First-principles data

At the r²SCAN with HSE06 band edges level, Zr on Y's site in SrY2O4 (Fd-3m) (remark: further charges may be stable) shows a FWHM at room temperature of the luminescence from hole capture by a centre of charge 0 of 0.67 eV. According to DFT-HSE06, a Ga self-interstitial (Ga_i) in Ga7BN8 (Cm, No. 8) (remark: further charges may be stable) has a FWHM at room temperature of the luminescence from hole capture by a centre of charge +2 of 0.82 eV. According to r²SCAN with HSE06 band edges, interstitial H in LaBiCu2O2Se2 (P4mm) (in the growth that favours it most) has a midgap formation energy of 1.16 eV. According to r²SCAN+rVV10, the (110) SiTe2 surface (I-42d, No. 122) (outermost layer SiTe2, subsurface SiTe2) has a calculated surface electronic gap of 1.17 eV.